tetragonal Cu2HgGeS4(110)/perovskite YScO3(100) junction by r²SCAN+rVV10 with HSE06 band edges => valence band offset (Cu2HgGeS4 relative to YScO3) 1.89 eV, conduction band offset (Cu2HgGeS4 relative to YScO3) -3.33 eV
Ti(0001) on ZnO(10−10) (wurtzite structure) by r²SCAN+rVV10 with HSE06 band edges => Schottky barrier height for electrons -0.17 eV
a-Si0.8Ta0.2O1.8N0.2 gate dielectric on GaN by r2SCAN meta-GGA (remark: a learned potential made the glass) => density of the dielectric 3.296 g/cm³, gate dielectric optical permittivity ε_opt 2.526
Mo(110) coating on AlN(11−20) by r²SCAN+rVV10 with HSE06 band edges => Schottky barrier height for electrons 2.58 eV
interface of SrZrO3 with CaHfO3, pseudomorphic on CaHfO3(001) by a dielectric-dependent hybrid + SOC (remark: this method failed a lab check: barrier for electrons) => conduction band offset (CaHfO3 relative to SrZrO3) 0.919 eV
tetragonal TiAl(110) on cubic ZnGa2O4(100) by r²SCAN+rVV10 => minimum interfacial distance 1.79 Å, interfacial dipole -1.11 eV
tetragonal ZnGeAs2(100)/tetragonal Si3Ge(110) [diamond structure (100)] junction, lattice match 2 by r²SCAN+rVV10 with HSE06 band edges (remark: not checked against measurements) => valence band offset (ZnGeAs2 relative to Si3Ge) 0.33 eV, conduction band offset (ZnGeAs2 relative to Si3Ge) 0.53 eV
a-Ga0.8Hf0.2O1.37N0.15 gate dielectric on GaN by r2SCAN meta-GGA (remark: a learned potential made the glass) => density of the dielectric 5.940 g/cm³, gate dielectric optical permittivity ε_opt 3.749
tetragonal Sn(100)/monoclinic Ta2O5(100) Schottky contact by r²SCAN+rVV10 with HSE06 band edges (remark: this method failed a lab check: a barrier's change between two metals on one substrate) => Schottky barrier height for electrons 0.30 eV, Schottky barrier height for holes 4.39 eV
Ru(0001) coating on rock salt-structured TaN(110) by r²SCAN+rVV10 => equilibrium interfacial distance d_0 2.04 Å
a-ZrO2 with a crystalline Ta3HfN4 metal gate, with 7 O/nm² at the interface by r²SCAN with HSE06 band edges (remark: a learned potential made the glass; doubtful) => Schottky barrier height for holes 3.275 eV
P-6m2 ZrTe(10-10) on F-43m ZrCoBi(100) by r²SCAN+rVV10 with HSE06 band edges (remark: this method failed a lab check: a barrier's change between two metals on one substrate) => Schottky barrier height for electrons 0.49 eV, Schottky barrier height for holes 0.80 eV